DFT results

low-density a-InGaZnO4 model with ρ = 5.53 g·cm⁻³, In atom (neighbours O at 2.07, 2.11, 2.15, 2.15 and 2.29 Å; H at 2.01 Å; nearest metal Ga at 3.00 Å; 2.01 Å from the defect) at an O vacancy holding one H (charge 0; as H on metal; the missing O was bonded to 2 In, 1 Ga and 1 Zn; nearest metals Zn at 1.6 Å, In at 2.1 Å, In at 2.7 Å, Ga at 3.2 Å and Zn at 3.5 Å) / LAK on r²SCAN geometries (remark: a learned potential made the glass; this form is never the stable one in HSE06) / l = 0 component of the spin population in the atom's PAW augmentation sphere 0.010 electrons / p contribution to the atom's net spin in its projector augmented-wave (PAW) sphere 0.015 electrons / d spin density integrated over the atom's PAW sphere 0.008 electrons
indium gallium oxide (amorphous, 1 In per 1 Ga), O atom (neighbours Ga at 1.83 Å (which has 3 O), In at 2.15 Å (5 O), In at 2.20 Å (6 O); 2.89 Å from the defect) at an O vacancy (charge +1; the missing O was bonded to 3 Ga; nearest metals Ga at 1.9 Å, Ga at 2.2 Å, Ga at 2.2 Å, Ga at 3.3 Å and In at 3.3 Å) / LAK on r²SCAN geometries (remark: a learned potential made the glass; it may ionize in a larger cell; this form is never the stable one in HSE06) / l = 0 component of the spin population in the atom's PAW augmentation sphere 0.006 electrons / p contribution to the atom's net spin in its projector augmented-wave (PAW) sphere 0.041 electrons
amorphous phase of In-Ga-Zn-O with 1:2:1 cation stoichiometry, In atom (neighbours O at 2.07, 2.14, 2.14, 2.21 and 2.31 Å; nearest metal Ga at 2.96 Å; 5.26 Å from the defect) at an O vacancy (charge +1; the missing O was bonded to 1 In, 2 Ga and 1 Zn; nearest metals Ga at 1.8 Å, In at 1.9 Å, Ga at 2.1 Å, Zn at 2.5 Å and Zn at 3.5 Å) / LAK on r²SCAN geometries (remark: a learned potential made the glass; this form is never the stable one in HSE06) / l = 0 component of the spin population in the atom's PAW augmentation sphere 0.004 electrons / p contribution to the atom's net spin in its projector augmented-wave (PAW) sphere 0.002 electrons / d spin density integrated over the atom's PAW sphere 0.001 electrons
amorphous phase of In-Ga-Zn-O with 1:4:1 cation stoichiometry, In atom (neighbours O at 2.09, 2.09, 2.14, 2.25 and 2.41 Å; nearest metal Ga at 3.13 Å; 4.89 Å from the defect) at an O vacancy (charge +1; the missing O was bonded to 3 Ga; nearest metals Ga at 1.8 Å, Ga at 2.0 Å, Ga at 2.2 Å, Zn at 2.9 Å and Ga at 2.9 Å) / LAK on r²SCAN geometries (remark: a learned potential made the glass; it may ionize in a larger cell; this form is never the stable one in HSE06) / l = 0 component of the spin population in the atom's PAW augmentation sphere 0.003 electrons / p contribution to the atom's net spin in its projector augmented-wave (PAW) sphere 0.000 electrons / d spin density integrated over the atom's PAW sphere 0.000 electrons